Computed values

crystal & symmetry & functional & heat of formation [eV per atom] \\
\hline
AgSbSe & P2$_{1}$/c & r2SCAN+rVV10 & -0.09 \\
In$_{2}$SbTe$_{2}$ & R$\bar{3}$m & r2SCAN+rVV10 & -0.33 \\
ZnGaAsPo & P6$_{3}$mc & DFT (r2SCAN) & -0.30 \\
BeSc$_{2}$SiO$_{6}$ & P2$_{1}$/c & DFT (r2SCAN) & -3.25 \\